Computed values

the aqueous equilibrium [SnCl2(OH)2(H2O)2] + Cl⁻ + H⁺ ⇌ [SnCl3(OH)(H2O)2] + H2O; DLPNO-CCSD(T)/CBS//B3LYP-D4 plus ωB97M-V/SMD solvation with no outer waters and a literature proton hydration energy (remark: not checked against measurements, and ωB97M-V/SMD's mean absolute error on binding constants is 8.1 log units); log10 of the equilibrium constant at 25 °C: 11.0
aqueous conversion of [Ti(OH)4(H2O)2] and C6H9NO6 into [Ti(C6H6NO6)(OH)(H2O)] with elimination of 4 H2O, ligand, in any protonation state: nitrilotriacetate; ωB97M-V/C-PCM//B3LYP-D4 with no outer waters (remark: not checked against measurements, and ωB97M-V/SMD's mean absolute error on binding constants is 8.1 log units); log10 of the equilibrium constant at 25 °C: 21.7
ligand-exchange equilibrium [Si(OH)4] + C6H6O2 ⇌ [Si(C6H5O2)(OH)3] + H2O in water, ligand, in any protonation state: catecholate; ωB97M-V/SMD//B3LYP-D4 with no outer waters (remark: not checked against measurements, and ωB97M-V/SMD's mean absolute error on binding constants is 8.1 log units); log10 of the equilibrium constant at 25 °C: -3.0; standard Gibbs energy of reaction at 25 °C: 17.3 kJ/mol
aqueous equilibrium [MoO3(H3SiO4)]⁻ + H4SiO4 ⇌ [MoO2(H3SiO4)2(OH)]⁻, ligand, in any protonation state: silicate; ωB97M-V/SMD//B3LYP-D4 with 12 explicit outer waters (remark: not checked against measurements, and ωB97M-V/SMD's mean absolute error on binding constants is 1.8 log units); log10 of the equilibrium constant at 25 °C: -3.9; standard Gibbs energy of reaction at 25 °C: 22.3 kJ/mol
reaction [B(OH)3] + C3H4O4 ⇌ [B(C3H3O4)(OH)2(H2O)] in aqueous solution, ligand, in any protonation state: malonate; PBE0-D3(BJ)/SMD//B3LYP-D4 with 12 explicit outer waters (remark: not checked against measurements, and ωB97M-V/SMD's mean absolute error on binding constants is 1.8 log units); log10 of the equilibrium constant at 25 °C: -4.4
aqueous conversion of [TaO(OH)3(H2O)2] and C3H7NO3 into [Ta(C3H6NO3)(OH)4] with elimination of 2 H2O, ligand, in any protonation state: L-serinate; r2SCAN-D4/SMD//B3LYP-D4 with 12 explicit outer waters (remark: not checked against measurements, and ωB97M-V/SMD's mean absolute error on binding constants is 1.8 log units); log10 of the equilibrium constant at 25 °C: 1.4
aqueous conversion of [Ti(OH)4(H2O)2] and NH3 into [Ti(NH3)(OH)4] with elimination of 2 H2O; ωB97M-V/C-PCM//B3LYP-D4 with no outer waters (remark: not checked against measurements, and ωB97M-V/SMD's mean absolute error on binding constants is 8.1 log units); log10 of the equilibrium constant at 25 °C: 4.7
ligand exchange between [WO3(OH)]⁻ and C4H6O6 yielding [WO2(C4H4O6)(OH)]⁻ and H2O in aqueous solution, ligand, in any protonation state: L-tartrate; ωB97M-V/SMD//B3LYP-D4 with no outer waters (remark: not checked against measurements, and ωB97M-V/SMD's mean absolute error on binding constants is 8.1 log units); log10 of the equilibrium constant at 25 °C: 7.0; standard Gibbs energy of reaction at 25 °C: -39.7 kJ/mol
ligand exchange between [Si(H2SiO4)(OH)3]⁻ and H4SiO4 yielding [Si(H2SiO4)(H3SiO4)(OH)2]⁻ and H2O in aqueous solution, ligand, in any protonation state: silicate; ωB97M-V/SMD//B3LYP-D4 with 12 explicit outer waters plus a DLPNO-CCSD(T) correction found without them (remark: not checked against measurements, and ωB97M-V/SMD's mean absolute error on binding constants is 1.8 log units); log10 of the equilibrium constant at 25 °C: 4.1
the aqueous equilibrium [Si(OH)4] + C6H6O ⇌ [Si(C6H5O)(OH)3] + H2O, ligand, in any protonation state: phenolate; ωB97M-V/C-PCM//B3LYP-D4 with no outer waters (remark: not checked against measurements, and ωB97M-V/SMD's mean absolute error on binding constants is 8.1 log units); log10 of the equilibrium constant at 25 °C: -3.5
aqueous-phase reaction [TiO(H2O)5]²⁺ + C6H8O7 → [Ti(C6H7O7)(OH)(H2O)3]²⁺ + 2 H2O, ligand, in any protonation state: citrate; ωB97M-V/C-PCM//B3LYP-D4 with no outer waters (remark: not checked against measurements, and ωB97M-V/SMD's mean absolute error on binding constants is 8.1 log units); log10 of the equilibrium constant at 25 °C: 1.4
ligand-exchange equilibrium [Hf(OH)4(H2O)2] + C3H6O3 ⇌ [Hf(C3H4O3)(OH)2(H2O)3] + H2O in water, ligand, in any protonation state: L-lactate; ωB97M-V/C-PCM//B3LYP-D4 with no outer waters (remark: not checked against measurements, and ωB97M-V/SMD's mean absolute error on binding constants is 8.1 log units); log10 of the equilibrium constant at 25 °C: 5.0